DFT results

Calculations on MgAl2SiO6 (space group R-3) with r2SCAN yield a calculated VBM–CBM gap of 6.3 eV.
Calculations on PdTe2O5 (space group P-42_1m) with HSE06+D3 yield a volume per atom of 16 Å^3/atom.
Calculations on MnGeSi2N5 (space group Cm) with r²SCAN+rVV10 yield a total magnetic moment per atom of 0.0 Bohr magnetons per atom.
Calculations on marcasite-type CoSe2 with r2SCAN yield a B0 of 100 GPa.
With r²SCANh, we obtain for ScAuSi (space group F-43m) a total magnetic moment per atom of 0.0 Bohr magnetons per atom.
With HSE06, we obtain for K5TiVOF12 (space group Cm) a calculated smallest direct gap of 3.39 eV.
Calculations on MgZn2O3 (space group P21) with r2SCAN yield a density of 4.76 g cm⁻³ and a cohesive energy per atom of 4.24 eV per atom.
Calculations on MoReOs8 (space group Amm2) with the RPA on the bulk modulus (on r²SCAN's orbitals) yield a random phase approximation (RPA) bulk modulus B of 403 GPa.
With r2SCAN, we obtain for the (001) facet of TcAs4 (space group P-1) a surface energy σ of 0.7 J m⁻².
Calculations on the (100) facet of Cs4Sb2IBrCl10 (space group P4mm) with r2SCAN (remark: may be polar) yield a surface energy σ of 0.1 J m⁻².
Calculations on Sr2CoSe4 (space group P2_1/c) with r2SCAN (remark: the magnetic order is undecided) yield a total magnetic moment per atom of 0.1 Bohr magnetons per atom.
With r²SCAN+U, we obtain for Na7TaMo4Tc3O24 (space group P1) a magnetisation with non-collinear order allowed of 0.00 T and a net magnetization per magnetic atom after relaxation of the spin directions of 0.00 μB.